First-principles data

| Compound | Space group | Case | measured | Theory | Remark | Result |
|---|---|---|---|---|---|---|
| Cd5S2Se2Te | I-4m2, no. 119 | - | - | DFT (PBEsol) | - | bulk modulus 53 GPa |
| W4SeS7 | - | neutral sulfur vacancy (V_S) (site 3 of 3) in a sheet, 36-atom cell | - | DFT (PBEsol) | doubtful | E_vac − E_CBM 4.41 eV |
| GaIn2P3 | P3m1, no. 156 | - | - | r2SCAN meta-GGA | - | lattice parameter along the a axis 4.068 angstrom; lattice parameter c 9.999 angstrom |
| Hf2Al3 | Fdd2 | (100) surface, 7.1 Å film | - | r2SCAN meta-GGA | - | DOS near EF (about ±0.2 eV) 0.706 states/eV per atom |
| Cu2Rh | I4/mmm, no. 139 | (0 0 1) face, 5.5 Å film | - | PW91 | doubtful: it includes the strain energy of another functional's geometry | surface formation energy 1.55 J/m^2 |
| AlRu2Nb | P4/mmm, no. 123 | (1 1 0) face, 4.4 Å film | - | DFT (PBE) | - | DOS near EF (about ±0.2 eV) 0.991 states/eV per atom |
| Mn2STe | R3m, no. 160 | (11-20) face, 6.3 Å film | - | DFT (PBEsol) | - | DOS near EF (about ±0.2 eV) 0.484 states/eV per atom; spin polarization near the Fermi level 70.25 %; highest spin magnetic moment among all atomic sites 4.674 μB |
| L11 CuPt | R-3m, no. 166 | (11-20) face, 5.5 Å film | - | r2SCAN meta-GGA | - | E_vac − EF 5.12 eV |
| B33 ZrNi | Cmcm | (001) surface, 10.2 Å film | - | DFT (PBE) | - | E_vac − EF 3.88 eV |
| Ga2TeSe | P6_3mc, no. 186 | zinc substitutional on gallium (Zn_Ga) (next to 1 Ga and 3 Te), 1 in 16 | - | PET-OMat-S+D3(BJ) (machine-learned potential) | - | substitutional energy 0.54 eV |
| ReTaSi4 | C2/m, no. 12 | (1 0 0) face, 4.0 Å film | - | DFT (PBE) | - | surface formation energy 2.06 J/m^2 |
| C15 Mo2Zr | - | - | - | AM05 | - | DOS near EF (about ±0.4 eV) 0.614 states/eV per atom |
| 2H-SnS2 | P-3m1, no. 164 | ultrathin sheet, 4 layers | SnS2 (P-3m1): electron affinity 4.16 eV (single crystal, 300 K, slight surface contamination, possible band bending, XPS and IPES) | PBE+D3(BJ) | - | E_vac − E_CBM 5.27 eV |
| AlB2P3 | P3m1, no. 156 | - | - | r2SCAN meta-GGA | - | calculated electronic band gap 0.48 eV |
| ZrTiHf2S8 | P2/m, no. 10 | - | - | DFT-LDA | doubtful: the gap is so narrow that the bands may be crossed or inverted | calculated electronic band gap 0.09 eV |
| GaInSSe | - | ultrathin sheet | - | HSE06 hybrid DFT | - | calculated max. energy gap near EF 2.445 eV; calculated E_LUMO − E_HOMO 2.445 eV |
| NiCoSi4 | P4/mmm, no. 123 | platinum substitutional on nickel (Pt_Ni), 1 in 4 | - | DFT (PBEsol) | - | lattice parameter along the a axis 3.797 angstrom; lattice parameter c 5.414 angstrom; mean distance between the dopant and its 8 nearest neighbours 2.439 angstrom; ΔV/V (per-atom volumes) 2.908 % |
| TiHfSe4 | I4_1/amd, no. 141 | (1 1 0) face, 12.5 Å film | - | DFT (PBEsol) | - | average nearest-neighbour interatomic distance 2.420 angstrom; slab thickness between the outermost nuclei 12.06 angstrom; minimum interatomic distance 2.317 angstrom |
| HfTaN2 | P-6m2 | Se substituting for N, 1 in 18 | - | r2SCAN meta-GGA | - | DOS near EF (about ±0.4 eV) 0.325 states/eV per atom |
| InSc5N6 | C2/m, no. 12 | - | - | PET-OMAD-S+D3(BJ) (machine-learned potential) | - | V/N 11.1 Å³/atom |
| TiSnO4 | Cmmm | (100) surface, 10.0 Å film | - | rev-vdW-DF2 | - | calculated electronic band gap 0.93 eV |
| Pt4Te7S | P3 | - | - | r2SCAN meta-GGA | - | DOS near EF (about ±0.4 eV) 0.358 states/eV per atom |
| Pd2LaSb2 | P4/nmm, no. 129 | (1 0 0) face, 7.0 Å film | - | DFT (PBEsol) | - | surface formation energy 0.94 J/m^2 |
| rock-salt LuS | Fm-3m | (110) surface, 9.4 Å film | - | DFT (PBEsol) | - | calculated electronic band gap 0.00 eV |
| SnSi5C6 | P3m1, no. 156 | gallium substitutional on silicon (Ga_Si) (site 3 of 5), 5% Ga | - | DFT (PBE) | - | calculated max. energy gap near EF 0.768 eV; calculated E_LUMO − E_HOMO 0.000 eV |
| TiLi2F6 | P4_2/mnm, no. 136 | (0 0 1) face, 18.1 Å film | - | DFT (PBEsol) | doubtful: it includes the strain energy of another functional's geometry | surface formation energy 0.25 J/m^2 |
| Ta2As3P | Cm, no. 8 | (0 1 0) face, 10.0 Å film | - | MACE-MPA-0+D3(BJ) (machine-learned potential) | - | surface formation energy 2.17 J/m^2 |
| Bi2Sb2SeTe5 | Pm, no. 6 | ultrathin sheet, 1 layer | - | PBE+D3(BJ) | - | ΔEf -0.11 eV/atom |
| SnSi2 | I-4m2, no. 119 | (1 0 0) face, 6.2 Å film, hydrogen-capped | - | DFT (PBE) | - | slab thickness between the outermost non-H nuclei 4.206 angstrom; d_min (non-H atoms only) 2.358 angstrom |
| Ge3Si3N8 | R3 | neutral Ge vacancy, 28-atom cell | - | r2SCAN meta-GGA | - | calculated max. energy gap near EF 2.201 eV; calculated E_LUMO − E_HOMO 0.437 eV |
| Pt2CoFe | Pmmm, no. 47 | - | - | BLYP | doubtful: it includes the strain energy of another functional's geometry | ΔEf -0.09 eV/atom |
| α′-Ag3In | Pm-3m | Pb substituting for In, 1 in 8 | - | DFT (PBEsol) | - | DOS near EF (about ±0.4 eV) 0.325 states/eV per atom |